[r²SCAN+SOC] ordered In0.125Ga0.875Se (#111) (remark: doubtful: it includes the strain energy of another functional's geometry): InSe–GaSe mixing energy (I4/mcm endmembers as reference) = 25.01 meV atom⁻¹